DFT results

Calculations on an interstitial Br atom in orthorhombic TiSi2 in Cmcm, orthorhombic (Br takes a site of Si and pushes that atom out, under 1 bar of Br2, if no compound forms) with RPBE on rescaled r2SCAN geometries (remark: not checked against measurements; the lowest interstitial has a host atom off its site, which may take a high barrier to reach) yield a log₁₀ solubility of Br (Br/host atomic ratio) at 100 °C of -102.9, a log₁₀ solubility of Br (Br/host atomic ratio) at 400 °C of -59.1 and a log₁₀ solubility of Br (Br/host atomic ratio) at 800 °C of -38.8.